Simulation summary

Crystal & Space group & Functional & Mean atomic volume [Å^3/atom] \\
\hline
BaCu3Ti4O12 & Im-3 & r2SCAN+U & 11 \\